RhIr2 in P4/mmm, neutral Ir antisite on the Rh site, 54 atoms/cell; r²SCAN; average outward displacement of the defect's nearest neighbors: -0.004 angstrom; maximum host-atom displacement Δr_max: 0.006 angstrom
YCoIn5 in P4/mmm, neutral Co vacancy, 28-atom cell; r²SCAN; average outward displacement of the defect's nearest neighbors: -0.020 angstrom; maximum host-atom displacement Δr_max: 0.024 angstrom